Cd2ZnS3 [Imm2], (010) surface, ending in CdS over ZnS, from the bulk band edges
functional: HSE06
valence band maximum below the vacuum level: 6.60 eV

(001)-oriented Mg2Cd2TeSe3 surface [C2], outermost layer a half-occupied layer of Se, subsurface Cd, from the bulk band edges
functional: HSE06
valence band maximum below the vacuum level: 6.96 eV

(101)-oriented La3GaOS5 surface [Pnma], outermost layer LaGaS2, subsurface S, from the bulk band edges
functional: r2SCAN
valence band maximum below the vacuum level: 5.80 eV

CuC2NH2Br [P-1], (11-1) surface, ending in Cu over NH, from the bulk band edges
functional: r2SCAN+rVV10
valence band maximum below the vacuum level: 5.02 eV